We ran rev-vdW-DF2//r2SCAN+rVV10 on the removal of one surface atom as SiF(g) on initially bare Si(111), with adatoms and rest atoms (2×2), after adsorbing 2.0 HF per nm² (1.53 nm² cell) (remark: not checked against measurements; a rebuilt layer, which a real surface needn't reach; an upper bound) and found that its lowest removal energy found among the sites, with any ligands supplied by the surface is 4.63 eV.
We ran rev-vdW-DF2//r2SCAN+rVV10 on the removal of one surface atom as CCl4(g) on HCl/4H-SiC(11$\bar{2}$0) at 7.5 HCl nm⁻², from the clean surface (1.07 nm² slab cell) (remark: not checked against measurements; an upper bound) and found that its lowest removal energy found among the sites, with any ligands supplied by the surface is 13.07 eV.
When the removal of one surface atom as GeH2(g) on Ge(111):H (one H atop each top-layer Ge atom) at an added H coverage of 4.8 per nm² (1.25 nm² slab cell) is calculated with HSE06//r2SCAN+rVV10 (remark: not checked against measurements; a rebuilt layer, which a real surface needn't reach; an upper bound), the lowest removal energy found among the sites, with any ligands supplied by the surface is 2.09 eV.
We ran RPBE//r2SCAN+rVV10 on the removal of one surface atom as NH3(g) on GaN(0001), with NH2 on three in four of the top Ga atoms and NH3 on the rest, after adsorbing 3.8 HF per nm² (1.05 nm² cell) (remark: not checked against measurements; an upper bound; the polar slab has an unscreened field) and found that its lowest removal energy found among the sites, with any ligands supplied by the surface is 0.01 eV.